| compound | system | method | remark | result |
|---|---|---|---|---|
| amorphous Ga-Zn oxide (Ga:Zn = 1:5) | Zn atom (neighbours O at 1.92, 1.97, 2.05 and 2.08 Å; nearest metal Zn at 2.87 Å; 4.37 Å from the defect) at an O vacancy (charge +1; the missing O was bonded to 4 Zn; nearest metals Zn at 2.0 Å, Zn at 2.0 Å, Zn at 2.1 Å, Zn at 2.2 Å and Zn at 2.8 Å) | DFT (r2SCAN) | a learned potential made the glass; it may ionize in a larger cell; this form is never the stable one in HSE06 | s-projected atomic spin population (PAW sphere) 0.006 electrons; p component of the local spin magnetization in the PAW sphere 0.002 electrons; atomic d spin population ρ_d within the PAW radius 0.000 electrons |
| uncovered W(100) substrate | one impact of a neutral 15 eV He atom, incident along the normal, on a line that passes 1.27 Å from W at the top and 1.01 Å from W 1.5 Å below the top, slab at 0 K, at the moment of the greatest force on the projectile | PBEsol on r2SCAN geometries | not checked against measurements; one trajectory, not a mean | E_pot relative to the resting slab plus the isolated projectile 12.92 eV |
| splitting of SiI2N(CH3)2* into N(CH3)2* and SiI2* on the NbSi2(10-12) surface with silicon as the outermost layer | - | optB88-vdW//rev-vdW-DF2 | the same calculation in rev-vdW-DF2 missed its lab check | activation energy (E_a) relative to the adsorbed reactant state 0.51 eV |
| atomic Cl adsorbed on bare anatase TiO2(101) | coverage of 0.86 nm⁻² | rev-vdW-DF2//r2SCAN+rVV10 | not checked against measurements | adsorption energy, negative when adsorption is favourable -0.72 eV; energy of adsorption from half an isolated Cl2 molecule 0.69 eV |
| AlCl2F* dissociation to AlCl2* + F* on the CoAl(110) surface exposing both Al and Co | - | RPBE//rev-vdW-DF2 | this method puts whole depositions too far uphill | reaction energy with each species adsorbed separately 0.60 eV |
| the gas-phase ion-pair formation e⁻ + TeO2(OH) → TeO(OH)⁺ + O⁻ + e⁻ | - | PBE0-D3(BJ)//ωB97X-D3(BJ) | not checked against measurements | thermodynamic energy threshold E_thr at 0 K 9.95 eV |
| amorphous In-Ga-Zn oxide (In:Ga:Zn = 1:2:1) | O atom (bonded to 4 In; 2.88 Å from the defect) at an O vacancy (charge +2; the missing O was bonded to 2 In and 1 Ga; nearest metals In at 2.4 Å, Ga at 2.6 Å, Ga at 2.8 Å, In at 3.0 Å and Ga at 3.2 Å) | DFT (r2SCAN) | such values missed their lab check; a learned potential made the glass | electric quadrupole coupling constant C_Q of the O-17 nucleus -2.60 MHz; asymmetry parameter η of the electric field gradient tensor 0.82 |
| clean (10-10) face of In0.25Ga0.75N | reaction NH3(g) → NH2* + H* (dissociative adsorption; NH2 goes to the Ga atom and H to the N atom) at two bonded surface atoms (bare Ga and bare N), 1.39 nm² surface cell | transition-state theory on HSE06-D3(BJ)//r2SCAN+rVV10 | r2SCAN+rVV10 missed its lab check on barriers; one random arrangement of the alloy | log10 of the rate coefficient in s⁻¹ for crossing the barrier out of the adsorbed state at 700 °C 9.4; log10 of the rate coefficient in s⁻¹ for crossing the barrier out of the adsorbed state at 900 °C 10.1; log10 of the rate coefficient in s⁻¹ for crossing the barrier out of the adsorbed state at 1100 °C 10.6 |